Relaxed structures from a DFT study of these cases:
- Nb in place of one Mo atom in the top plane of the Mo(100) surface
- Nb in place of one Mo atom 1.4 Å below the Mo(100) surface
- Nb in place of one Mo atom 3.0 Å below the Mo(100) surface
- Nb in place of one Mo atom 4.6 Å below the Mo(100) surface

They can include metastable forms, forms that only their symmetry keeps from distorting, and reference structures, such as a clean host or a free molecule. Many lattices were held, and may come from another functional. Learned potentials proposed many of the starting structures, and made any amorphous part.

A slab (55 Mo and 1 Nb atoms), relaxed in rev-vdW-DF2 with the first 16 atoms held:
56
Lattice="8.9059 0 0 0 8.9059 0 0 0 22.9" pbc="T T F"
Mo 2.227 0 5.5
Mo 6.679 0 5.5
Mo 0 2.227 5.5
Mo 4.453 2.227 5.5
Mo 2.227 4.453 5.5
Mo 6.679 4.453 5.5
Mo 0 6.679 5.5
Mo 4.453 6.679 5.5
Mo 0 0 7.074
Mo 4.453 0 7.074
Mo 2.227 2.227 7.074
Mo 6.679 2.227 7.074
Mo 0 4.453 7.074
Mo 4.453 4.453 7.074
Mo 2.227 6.679 7.074
Mo 6.679 6.679 7.074
Mo 2.226 0.001 8.626
Mo 6.68 0.001 8.626
Mo 0 2.225 8.623
Mo 4.453 2.225 8.629
Mo 2.227 4.456 8.626
Mo 6.679 4.456 8.626
Mo 0 6.677 8.628
Mo 4.453 6.678 8.628
Mo 2.228 2.226 10.208
Mo 6.678 2.226 10.207
Mo 0 4.451 10.209
Mo 4.453 4.454 10.205
Mo 2.228 6.679 10.207
Mo 6.678 6.679 10.207
Mo 0 8.903 10.212
Mo 4.453 8.904 10.204
Mo 2.225 0.005 11.777
Mo 6.681 0.004 11.776
Mo 0 2.221 11.769
Mo 4.453 2.225 11.785
Mo 2.228 4.458 11.775
Mo 6.678 4.458 11.775
Mo 0 6.674 11.784
Mo 4.453 6.673 11.792
Mo 2.221 2.246 13.362
Mo 6.685 2.245 13.362
Mo 0 4.423 13.362
Mo 4.453 4.426 13.368
Mo 2.224 6.695 13.366
Mo 6.682 6.695 13.365
Mo 0 8.886 13.377
Mo 4.453 8.885 13.35
Mo 2.244 0.23 14.808
Mo 6.661 0.23 14.808
Mo 0 2.029 14.8
Mo 4.454 2.001 14.815
Mo 2.197 4.652 14.801
Mo 6.707 4.651 14.8
Mo -0.001 6.461 14.809
Nb 4.454 6.484 14.919

A slab (55 Mo and 1 Nb atoms), relaxed in rev-vdW-DF2 with the first 16 atoms held:
56
Lattice="8.9059 0 0 0 8.9059 0 0 0 22.9" pbc="T T F"
Mo 2.227 0 5.5
Mo 6.679 0 5.5
Mo 0 2.227 5.5
Mo 4.453 2.227 5.5
Mo 2.227 4.453 5.5
Mo 6.679 4.453 5.5
Mo 0 6.679 5.5
Mo 4.453 6.679 5.5
Mo 0 0 7.074
Mo 4.453 0 7.074
Mo 2.227 2.227 7.074
Mo 6.679 2.227 7.074
Mo 0 4.453 7.074
Mo 4.453 4.453 7.074
Mo 2.227 6.679 7.074
Mo 6.679 6.679 7.074
Mo 2.228 0.001 8.622
Mo 6.682 0.001 8.626
Mo 4.451 2.226 8.621
Mo 8.905 2.226 8.626
Mo 2.228 4.452 8.622
Mo 6.682 4.452 8.626
Mo 4.452 6.679 8.624
Mo 8.905 6.679 8.627
Mo 0 0 10.212
Mo 2.224 2.226 10.21
Mo 6.679 2.227 10.213
Mo 0 4.453 10.212
Mo 4.454 4.454 10.208
Mo 2.225 6.679 10.211
Mo 6.681 6.679 10.21
Mo 4.454 8.904 10.208
Mo 4.45 2.227 11.761
Mo 8.895 2.227 11.783
Mo 2.232 4.459 11.77
Mo 6.686 4.455 11.778
Mo 4.452 6.679 11.774
Mo 8.898 6.679 11.782
Mo 2.232 8.9 11.77
Mo 6.686 8.903 11.778
Mo 4.476 0.007 13.371
Nb 2.208 2.226 13.401
Mo 6.646 2.226 13.365
Mo 4.477 4.446 13.371
Mo 0.02 4.46 13.375
Mo 2.215 6.679 13.357
Mo 6.656 6.68 13.371
Mo 0.02 8.899 13.375
Mo 4.339 2.226 14.806
Mo 8.633 2.227 14.838
Mo 2.447 4.531 14.823
Mo 6.903 4.471 14.82
Mo 4.268 6.681 14.811
Mo 8.681 6.681 14.821
Mo 2.445 8.825 14.823
Mo 6.902 8.888 14.819

A slab (55 Mo and 1 Nb atoms), relaxed in rev-vdW-DF2 with the first 16 atoms held:
56
Lattice="8.9059 0 0 0 8.9059 0 0 0 22.9" pbc="T T F"
Mo 2.227 0 5.5
Mo 6.679 0 5.5
Mo 0 2.227 5.5
Mo 4.453 2.227 5.5
Mo 2.227 4.453 5.5
Mo 6.679 4.453 5.5
Mo 0 6.679 5.5
Mo 4.453 6.679 5.5
Mo 0 0 7.074
Mo 4.453 0 7.074
Mo 2.227 2.227 7.074
Mo 6.679 2.227 7.074
Mo 0 4.453 7.074
Mo 4.453 4.453 7.074
Mo 2.227 6.679 7.074
Mo 6.679 6.679 7.074
Mo 2.228 0 8.625
Mo 6.681 0 8.633
Mo 0 2.225 8.627
Mo 4.449 2.225 8.626
Mo 2.229 4.453 8.632
Mo 6.681 4.453 8.626
Mo 0 6.681 8.627
Mo 4.449 6.681 8.626
Mo 0.005 0 10.213
Mo 4.448 0 10.214
Mo 2.225 2.221 10.213
Mo 6.678 2.209 10.203
Mo 0.018 4.453 10.203
Mo 4.437 4.453 10.202
Mo 2.225 6.685 10.213
Mo 6.678 6.696 10.203
Mo 2.228 0 11.779
Mo 6.684 0 11.785
Mo 4.446 2.223 11.782
Mo 8.903 2.222 11.783
Mo 2.231 4.453 11.783
Nb 6.687 4.453 11.789
Mo 4.446 6.683 11.782
Mo 8.903 6.684 11.783
Mo 0.023 0 13.379
Mo 4.469 0 13.378
Mo 2.205 2.222 13.376
Mo 6.661 2.215 13.391
Mo 0.034 4.453 13.389
Mo 4.461 4.453 13.385
Mo 2.205 6.684 13.376
Mo 6.661 6.691 13.391
Mo 2.435 0 14.814
Mo 6.885 0 14.819
Mo 4.235 2.227 14.817
Mo 8.707 2.22 14.819
Mo 2.428 4.453 14.817
Mo 6.902 4.453 14.83
Mo 4.235 6.679 14.817
Mo 8.707 6.685 14.819

A slab (55 Mo and 1 Nb atoms), relaxed in rev-vdW-DF2 with the first 16 atoms held:
56
Lattice="8.9059 0 0 0 8.9059 0 0 0 22.9" pbc="T T F"
Mo 2.227 0 5.5
Mo 6.679 0 5.5
Mo 0 2.227 5.5
Mo 4.453 2.227 5.5
Mo 2.227 4.453 5.5
Mo 6.679 4.453 5.5
Mo 0 6.679 5.5
Mo 4.453 6.679 5.5
Mo 0 0 7.074
Mo 4.453 0 7.074
Mo 2.227 2.227 7.074
Mo 6.679 2.227 7.074
Mo 0 4.453 7.074
Mo 4.453 4.453 7.074
Mo 2.227 6.679 7.074
Mo 6.679 6.679 7.074
Mo 2.241 0 8.624
Mo 6.669 0 8.622
Mo 4.451 2.23 8.628
Mo 8.904 2.239 8.623
Mo 2.232 4.453 8.628
Mo 6.678 4.453 8.627
Mo 4.451 6.676 8.628
Mo 8.904 6.666 8.623
Nb 0 0 10.221
Mo 4.454 0 10.217
Mo 2.232 2.232 10.217
Mo 6.673 2.232 10.217
Mo 0 4.453 10.217
Mo 4.454 4.453 10.216
Mo 2.232 6.673 10.217
Mo 6.673 6.673 10.217
Mo 2.247 0 11.792
Mo 6.669 0 11.793
Mo 4.448 2.231 11.784
Mo 8.902 2.242 11.793
Mo 2.236 4.453 11.784
Mo 6.679 4.453 11.784
Mo 4.448 6.674 11.784
Mo 8.902 6.664 11.793
Mo 0.024 0 13.389
Mo 4.473 0 13.375
Mo 2.204 2.227 13.383
Mo 6.654 2.227 13.381
Mo 0.022 4.453 13.377
Mo 4.475 4.453 13.38
Mo 2.204 6.679 13.383
Mo 6.655 6.679 13.381
Mo 2.447 0 14.826
Mo 6.903 -0.001 14.825
Mo 4.238 2.225 14.818
Mo 8.682 2.227 14.826
Mo 2.441 4.453 14.817
Mo 6.894 4.452 14.819
Mo 4.238 6.681 14.818
Mo 8.682 6.677 14.826
